| Crystal | Symmetry | Functional | Remark | Result |
|---|---|---|---|---|
| SrPdCu₂Ga₄ | R3̄m, No. 166 | r2SCAN meta-GGA | metallic, and in good metals electrons carry most of the heat | B/G 2.11; longitudinal speed of sound 4.23 km s⁻¹; speed of sound (transverse waves) 2.28 km s⁻¹; average sound speed v_avg 2.54 km s⁻¹; T_D 289 K; amorphous limit of the lattice thermal conductivity 0.71 W/mK |
| KAg₂PuCl₆ | R3̄, No. 148 | r2SCAN+U | - | magnetization M 0.50 μ_B/atom |